First-principles data

cleavage of the Si–N bond by HF in water for the Si(OH)3-NHCH3 cluster model of SiCN, 3 further explicit waters, etchant at 1 mol/L, associative path by PBE0-D3(BJ)/SMD//B3LYP-D4 (remark: this method missed its lab check; the change with temperature is unreliable; ωB97M-V's Si-N barriers are far below those from measured etch rates) -> log10 of the Eyring rate per bond in s⁻¹ (80 °C, 1 mol/L of etchant) 9.7
adsorbed N2O on hydroxylated anatase-TiO2(001), 4.7 terminal OH/nm², coverage 0.78 per nm², intact by r2SCAN+rVV10 (remark: the real surface's reconstruction is left out) -> deformation energy of the surface 0.00 eV, deformation energy of the adsorbate 0.00 eV, interaction energy of the deformed adsorbate and surface -0.37 eV, nonlocal dispersion term of the adsorption energy -0.16 eV, zero-point energy change on adsorption 0.03 eV, highest harmonic wavenumber of the adsorbate 2353 cm-1
CHOH/IrAl(110) with mixed Al/Ir termination by rev-vdW-DF2 -> net Bader charge on the adsorbate 0.00 e, work function change on adsorption (one adsorbate per 1.02 nm²) -0.20 eV, highest harmonic wavenumber of the adsorbate 3063 cm-1
polar orthorhombic (Pca21) Hf0.5Zr0.5O2 with Mg on 6.25% of the cation sites and compensating vacancies on 3.12% of the O sites, stress-free, one quasi-random Hf15Zr15Mg2O62 cell by PBEsol (remark: not checked against measurements) -> Hill bulk modulus 203 GPa, Hill shear modulus 94 GPa
gas-phase reaction MnCl3 → MnCl2 + Cl by a collision-limit estimate on PBE0-D3(BJ) (remark: not checked against measurements) -> log10 of an upper bound on the high-pressure rate constant in s⁻¹ (200 °C) -3.6, log10 of an upper bound on the high-pressure rate constant in s⁻¹ (300 °C) -0.3, log10 of an upper bound on the high-pressure rate constant in s⁻¹ (400 °C) 2.1
barium-doped ZrO2 in the polar Pca2_1 phase, Ba on 3.12% of cation sites with compensating V_O on 1.56% of O sites, (111) film at -3% biaxial strain, one quasi-random Zr31BaO63 cell, lowest unconstrained path found for polarization reversal in 32 formula units by HSE06 on r2SCAN+rVV10 geometries (remark: not checked against measurements) -> switching barrier 21.3 meV per formula unit
a-SiO2 (4.1 Si-CH3/nm²), Hf atom (bonded to 4 Cl, and to 2 O of the surface) of intact adsorbed HfCl4, coverage 0.69 per nm² by HSE06 ΔSCF on r2SCAN+rVV10 geometries (remark: its lab check passed, but had no case like this; one small patch, and a learned potential made the glass; its calibration, in a metal, may not carry over; at best metastable, as a reacted form is lower; less sure for a transition metal in a compound) -> core-level Hf 4f7/2 binding energy (from the vacuum level of the adsorbate-free surface, calibrated to one measured line) 22.22 eV
β-MoSi2 (#180), W at an interstitial site (W_{i}) by DD-RSH-CAM -> distance from the W atom to its nearest neighbour, Si (charge +2) 2.28 Å, distance from the W atom to its nearest neighbour, Si (charge 0) 2.24 Å
sapphire (Al2O3), Fe at an interstitial site (Fe_{i}) by r2SCAN with HSE06 band edges (remark: a lower state may be missing; less sure for a partly filled d or f shell; the host's gap may be too narrow) -> transition level above valence band (+2/+1) 4.96 eV, transition level below conduction band (+2/+1) 3.15 eV, transition level above valence band (+1/0) 6.53 eV, transition level below conduction band (+1/0) 1.58 eV, transition level above valence band (0/-2) 7.65 eV, transition level below conduction band (0/-2) 0.46 eV
reaction MoCpCl2* → MoCpCl* + Cl* on Mo(110) by rev-vdW-DF2 (remark: the saddle has no imaginary mode on a rigid slab; the saddle is mainly another motion than the bond's breaking) -> Mo-Cl distance in the transition state (breaking bond) 2.58 Å, net Bader charge on the adsorbate in the transition state -0.97 e, zero-point correction to the forward barrier -0.01 eV
gas-phase reaction SiF3(NHMe) → SiHF3 + HN=CH2 by r2SCAN-D4//PBE0-D3(BJ) (remark: not checked against measurements) -> activation enthalpy at 298 K (one step) 325.5 kJ/mol
rhombohedral LaAlO3 (R-3c), vacancy of O next to a vacancy of O, in its lowest form at each charge by r²SCAN (remark: rough, as the host's stress is far from linear; the supercell may bias an open shell's anisotropy; not checked against measurements) -> slope of the formation energy with tensile biaxial strain in the (001) plane (charge +1, Fermi level at the valence band top) 22 meV/%, slope of the formation energy with tensile strain under uniaxial stress along [100] (charge +1, Fermi level at the valence band top, minimum over orientations) 1 meV/%, slope of the formation energy with tensile strain under uniaxial stress along [100] (charge +1, Fermi level at the valence band top, maximum over orientations) 8 meV/%